Calculated properties

InGa3N3As(0 1 0) [Cm], 7.0 Å thick film / DFT-r2SCAN / ionization potential (IP): 5.31 eV
BiAsS3 [Pnma], (010) surface, 7.5 Å film / vdW-DF3-opt2 / ionization potential (IP): 5.49 eV
Ba2Ti3Se8 [C2/m], (110) surface, 6.6 Å film / DFT-r2SCAN / ionization potential (IP): 4.78 eV
Ba2SrS3(0 1 0) [Immm], 9.3 Å thick film / DFT-r2SCAN / ionization potential (IP): 4.49 eV
In3AsSSe2 [Pmn21], (100) surface, 4.1 Å film / HISS / ionization potential (IP): 6.63 eV
Zn2GaNO2(1 0 0) [Cmc2_1], 9.6 Å thick film / DFT-PBEsol / ionization potential (IP): 5.72 eV
Li2SrSnSe4(1 0 0) [I-42m], 3.5 Å thick film / TASK / ionization potential (IP): 6.19 eV
Yb2OS2(0 1 0) [P2_1/c], 13.4 Å thick film / DFT-PBEsol (remark: 4f levels left out) / ionization potential (IP): 5.79 eV
TiS2 [R3m], sheet, 2 layers thick / r2SCAN+D3(BJ) (remark: doubtful) / ionization potential (IP): 6.69 eV
YAgSe2(11-20) [P-3m1], 8.0 Å thick film / DFT-r2SCAN / ionization potential (IP): 5.51 eV
NiSb2O6(1 0 0) [P4_2/mnm], 7.0 Å thick film / DFT-r2SCAN / ionization potential (IP): 7.47 eV
zinc blende AlAs(1 1 0) [F-43m], 6.0 Å thick film / PBE0@PBE / ionization potential (IP): 6.15 eV; vs measured: AlAs (F-43m): ionisation energy 6 eV
Al2Si2P3Br3 [P31m], sheet, 1-layer slab / mTASK (remark: doubtful) / ionization potential (IP): 6.52 eV
Si2CSn [Fmm2], (100) surface, 16.5 Å film / r2SCAN+SOC / ionization potential (IP): 4.84 eV
MoO2Cl2 [Pmc2_1], sheet, 1-layer slab / LAK / ionization potential (IP): 8.55 eV
SrCaTi2O6(1 0 0) [I-42m], 10.8 Å thick film / BEEF-vdW / ionization potential (IP): 6.53 eV
Rb2MnI6(1 1 1) [Fm-3m], 6.4 Å thick film / DFT-PBEsol / ionization potential (IP): 5.41 eV
GeSi5(1 0 0) [Pmn2_1], H-passivated thin film, t = 7.7 Å / MS0 / ionization potential (IP): 5.10 eV
CaZnPH(11-20) [R-3m], 6.0 Å thick film / DFT-PBEsol / ionization potential (IP): 4.12 eV
Sr2Ca2Bi2S(1 0 0) [I4/mmm], 10.3 Å thick film / HSE12 / ionization potential (IP): 3.52 eV
CaWO4(1 0 0) [I4_1/amd], 11.0 Å thick film / DFT (LDA) / ionization potential (IP): 7.87 eV
WVO4(0 1 0) [Pbcn], 11.0 Å thick film / DFT-HSE06 (remark: not the ground state) / ionization potential (IP): 5.78 eV
CdHgZn3Te5(11-20) [R3m], 4.4 Å thick film / r2SCAN+D4 / ionization potential (IP): 5.53 eV
MgCd4Se2Te3(11-20) [R3m], 6.7 Å thick film / DFT (LDA) / ionization potential (IP): 5.54 eV
Y4AlCl5(0 1 0) [C2/m], 3.7 Å thick film / DFT-r2SCAN / ionization potential (IP): 3.02 eV
Ge2Si(10-10) [P-3m1], H-passivated thin film, t = 13.7 Å / MS1 / ionization potential (IP): 4.67 eV
AuAsO4(1 0 0) [I-4], 15.1 Å thick film / DFT-r2SCAN / ionization potential (IP): 8.23 eV
AlBAs2 [R3m], (11-20) surface, 9.2 Å film / DFT-r2SCAN / ionization potential (IP): 5.23 eV
YClBr2 [C2/m], sheet, 2 layers / r2SCAN+D3(BJ) / ionization potential (IP): 7.87 eV
NaLiSeO4 [I-4], (100) surface, 10.5 Å film / TASK / ionization potential (IP): 7.81 eV
Na3LaCl6(11-20) [R-3], 3.5 Å thick film / DFT-PBEsol / ionization potential (IP): 7.10 eV
SrCaNF(11-20) [R3m], 5.4 Å thick film / r2SCAN+SOC / ionization potential (IP): 2.60 eV